First-principles data

## monoclinic FeNi5O6 (C2/m, #12)
PBE results
remark: not the ground state
shortest Fe–neighbor distance in the first coordination shell: 2.075 Å
longest Fe bond length in the first coordination shell: 2.150 Å

## beta-FeP4 (C2/c)
PBEsol results
shortest Fe–neighbor distance in the first coordination shell: 2.161 Å
longest Fe bond length in the first coordination shell: 2.292 Å